DFT results

Within DFT-r2SCAN, Pt₂Au₁₉Cu₁₄ (No. 2) (middle pair) is found to have a density of states within about 0.4 eV of the Fermi level of 0.293 states/eV per atom and an interaction energy of the pair (negative for attraction) of 0.019 eV.
Within DFT-r2SCAN, the (10-11) surface of CoCu6 (R-3m) (10.8 Å film) is found to have a computed band gap of 0.00 eV.
Within DFT-PBEsol, Gd on the Ti site (Gd_{Ti}) in rock-salt TiC (1 in 16) is found to have a lattice constant a of 4.342 Å, a mean distance from the doped site to its 6 nearest neighbours of 2.272 Å and a change in volume per atom of 3.434 %.
Within PBE0-1/3, Sr₆SiGeO₂ (No. 31) (remark: doubtful: it includes the strain energy of another functional's geometry) is found to have an energy of mixing from Sr3SiO and Sr3GeO in the Pnma structure of -0.098 meV/atom.
Within SevenNet-l3i5 (machine-learned potential), Zn₄SSeTe₂ (No. 38) is found to have a volume of 25.6 Å³ per atom.
the VNbO₄(1 0 0) surface (No. 35) (6.6 Å film) was studied in DFT-r2SCAN (remark: doubtful: it includes the strain energy of another functional's geometry), where its surface energy equals 0.74 J/m².
A neutral Cd-on-Hg antisite (site 4 of 6) in CdHg6Te7 (P1) (28-atom cell, from the pure elements) was studied in mBEEF (remark: doubtful: it includes the strain energy of another functional's geometry), where its formation energy equals -0.55 eV.
The (100) surface of ZnAl (P4/nmm) (4.2 Å film) was studied in DFT (LDA), where its computed band gap equals 0.00 eV.
Within r2SCAN+D4, a 2D slab of InSb₃STe₅ (No. 8) (1 layer) (remark: doubtful) is found to have an ionization potential of 5.18 eV.
La₂NiIn₁₀ (No. 139) was studied in optPBE-vdW (remark: doubtful), where its density of states within about 0.4 eV of the Fermi level equals 0.510 states/eV per atom.
the ScBN₂(112̄0) surface (No. 156) (9.1 Å film) was studied in vdW-DF-cx, where its computed band gap equals 1.32 eV.
Within HISS, Ca2Zn3GaGe4 (C222) is found to have a density of states within about 0.4 eV of the Fermi level of 0.159 states/eV per atom.